Calculated properties

Task: estimate the LAK with a full core hole on r2SCAN geometries result for an O atom (neighbours Ga at 1.83 Å (which has 4 O), Zn at 1.91 Å (4 O), Zn at 1.97 Å (4 O); 2.53 Å from the defect) at an O vacancy (charge 0; the missing O was bonded to 2 In and 2 Zn; nearest metals In at 1.6 Å, In at 1.9 Å, Zn at 2.4 Å, Zn at 3.1 Å and Ga at 3.6 Å) in low-density a-InGaZnO₄ (ρ = 5.53 g/cm³) (convolved with a 1 eV broadening function, energies calibrated on the observed peak of ZnO) (remark: not checked against measurements; a learned potential made the glass).
Answer: O K-edge absorption intensity at the top of peak 1 of 2 (as a cross section) 1.32 Mb and X-ray absorption cross-section σ at the 2nd of 2 O K-edge peaks 0.41 Mb